Simulation summary

crystal  space group  case  method  remark  result  measured
Pt2NiSn  P4/mmm  -  r2SCAN  doubtful: the average over energy may be far from the value at the Fermi level itself, and can even change the other way  density of states within about 0.4 eV of the Fermi level 0.488 states/eV per atom  -
TiFeO3  R3c  -  PBEsol  -  density of states within about 0.2 eV of the Fermi level 0.479 states/eV per atom; spin polarisation near the Fermi level -100 %; largest spin moment on one atom 3.387 μB  TiFeO3 (R-3): ordered moment = 4 μB (for Fe, approximate, neutron diffraction)
U2NiZnSn2  P-6m2  -  PBEsol+SOC  -  density of states within about 0.2 eV of the Fermi level 1.702 states/eV per atom; largest spin moment on one atom 1.912 μB; largest orbital moment on one atom, in size 1.033 μB  -
Mo1 N2 V1  #25  -  MS-PBEl  -  density of states within about 0.2 eV of the Fermi level 0.477 states/eV per atom; mean Fermi velocity 3.977 10⁵ m/s  -
Pt2 Si1 Y1  #194  -  r2SCAN  -  volume 18.1 Å³/atom  -
wurtzite-derived Mg2PN3  -  under biaxial strain of -1.2% in the (100) plane  SCAN  -  hole mass (harmonic mean over directions) 1.143 m_e  -
Mg1 Pb2 Sn1 Te4  #166  -  PBEsol  -  theoretical band gap 0.30 eV  -
Ge4 Si1 Sn1  #156  -  SCAN  -  theoretical band gap 0.00 eV  -
Al1 Ca1 F6  #225  -  AM05  -  density of states within about 0.2 eV of the Fermi level 1.405 states/eV per atom  -
Au1 Gd1 O1 Se1  #129  -  r²SCANh  -  largest spin moment on one atom 6.781 μB  -
Ni1 Pt2 W3  #123  -  PBEsol  without LO-TO splitting  top optical phonon 221 cm-1  -
La2 O4 Rb1 Tl1  #187  -  PBEsol  -  shear modulus (Hill average) 28.38 GPa; Young's modulus (Hill average) 75.63 GPa; elastic constant C11 152.3 GPa; elastic constant C12 71.55 GPa; elastic constant C13 38.87 GPa  -
Ti2PtAl3  Cmmm  -  MACE-MPA-0 (machine-learned potential)  -  volume 15.4 Å³/atom  -
Cs2 Lu1 S4 Sc1  #166  -  SevenNet-0 (machine-learned potential)  -  lowest optical phonon at the zone centre (negative if imaginary) 37.79 cm⁻¹  -
Hg1 In1 La1 S3  #63  -  PET-OMat-S (machine-learned potential)  -  bulk modulus 13 GPa  -
Co8Fe4SnSi3  Pm-3m  -  r2SCAN  -  density 8.066 g/cm³; mean distance to the nearest neighbour 2.427 Å; lattice constant a 5.696 Å; mean distance from the Sn site to its 8 nearest neighbours 2.546 Å  -